Calculated properties

According to r²SCAN, Be3P2 (triberyllium diphosphide) in P4_2/nmc has a theoretical density of 2.24 g/cm^3, an energy relative to competing phases of -86 meV/atom and an atomization energy per atom of 3.96 eV atom⁻¹. In experiments on Be3P2 (α, Ia-3), the density is 2.25 g/cm³.
According to r²SCAN+rVV10, Ni2In-type Rb2S in P63/mmc has a theoretical density of 3.55 g/cm^3, an energy relative to competing phases of 29 meV/atom and an atomization energy per atom of 2.78 eV atom⁻¹. When Rb2S (Fm-3m) is measured, the density is 2.91 g/cm³ (293 K) and the cohesive energy is 192 kcal/mol (298 K).